DFT results

crystal; symmetry; system; expt.; functional; remark; calculated E_gap [eV]
K2PtSeS; Pmmn; 2 + 2 superlattice; -; HSE06@PBE; -; 2.10
InBiPBr; -; ultrathin sheet, two layers, turned 180°, Bi over P; -; HSE; -; 0.00
PbSb2Te4; -; sheet, two layers, turned 180°, Te over Sb; -; HSEsol; -; 0.68
tetragonal Zn2STe; P-4m2; -; ZnS0.5Te0.5 (alloy): band gap 2.36 eV; HSE06@PBE; -; 1.86
trigonal zinc cadmium telluride ZnCdTe2; P3m1; 3 + 3 superlattice; -; HSE06@PBE; -; 1.36
tetragonal Li6O2BrCl; P4/mmm; 2 + 2 superlattice; -; HSE06@PBE; -; 6.17
WS2; -; sheet, two layers, turned 180°, S over a hollow; -; revPBE; -; 1.46
AgAlSeS; P-4; 2 + 2 superlattice; -; PW91; -; 1.63
GeBi2SeTe3; -; ultrathin sheet, two layers, turned 180°, Se over a deeper Te; -; HSE03; doubtful: the step to a band edge, which was taken from another method's bands, may not hold here; 0.00
orthorhombic tantalum niobium nitride TaNbN2; Imm2; 1 + 1 superlattice; -; HSE06@PBE; -; 0.90
monoclinic FeSeS; P2/m; 1 + 1 superlattice; -; HSE; -; 1.37
GeBiSbTe4; -; sheet, two layers, turned 180°, Te over Ge; -; HSE; doubtful: the gap is so narrow that the bands may be crossed or inverted; 0.10
rhombohedral intermetallic CoPd2Ni2; R3m; -; -; GGA-PBEsol; -; 0.00
tin sulfide SnS2; -; ultrathin sheet, two layers, turned 180°, S over Sn; -; LDA (VWN); -; 1.27
LiMg; P-3m1; 4 + 4 superlattice; -; LAK; -; 0.00
InGaSSe; -; ultrathin sheet, two layers, parallel, S over Se; -; HSE06@PBE; -; 2.10
WSeTe; -; ultrathin sheet; -; LDA (VWN); -; 1.42
SnSSe; -; ultrathin sheet; -; GGA-PBE; -; 0.93
tungsten telluride WTe2; -; ultrathin sheet, two layers, parallel, Te over a hollow; -; HSE; -; 1.57
PtSSe; -; ultrathin sheet, two layers, turned 180°, Se over Se; -; HSE; -; 1.33
LaScNb2O8; Cm; -; -; HSE06+D3(BJ)-ATM; -; 4.41
InGaAl2N4; P3m1; 2 + 2 superlattice; -; HSE06@PBE; -; 2.03
tetragonal hafnium scandium nitride HfScN2; P4/nmm; 2 + 2 superlattice; -; LDA; -; 0.00
tetragonal PbTiO3; P4mm; -; -; GW (G0W0 from PBE); -; 3.77
InGaSeTe; -; sheet, two layers, turned 180°, Se over Te; -; HSE06@PBE; -; 0.70
Sc2O3; P-3m1; -; Sc2O3 (cubic, Ia-3): band gap 6.0 eV; WC; -; 3.44
Sc2GaN3; I4/mmm; -; -; PBE0; -; 2.19
orthorhombic zirconium hafnium tantalum germanide Zr2HfTaGe4; Pmmm; 2 + 2 superlattice; -; GGA-PBE; -; 0.00
trigonal Sn2SSeTe2; P3m1; -; -; GGA-PBEsol; -; 0.00
Sc2SeTe2; -; sheet, two layers, parallel, Te over Te; -; HSE03; -; 0.96
PdCl2; C2/c; -; -; GW (G0W0 from PBE); -; 2.11
monoclinic PdBrCl; P2/c; 2 + 2 superlattice; -; GGA-PBE; -; 0.33